DFT results

| Crystal | Case | Functional | Remark | ²H quadrupolar coupling constant (C_Q) [MHz] | Quadrupolar asymmetry |
|---|---|---|---|---|---|
| amorphous mixed oxide of indium, gallium and zinc in the atomic proportions 2:1:3 | H atom (of a hydroxyl; nearest O at 0.973 and 2.18 Å; its O has In at 2.12 Å (which has 4 O), In at 2.32 Å (5 O), In at 2.60 Å (6 O)) at interstitial H (charge +1; as a hydroxyl; nearest metals In at 2.5 Å, In at 2.7 Å, In at 2.8 Å, Zn at 2.9 Å and Zn at 3.1 Å) | r2SCAN | such values missed their lab check, which had only other elements; a learned potential made the glass | 0.280 | 0.06 |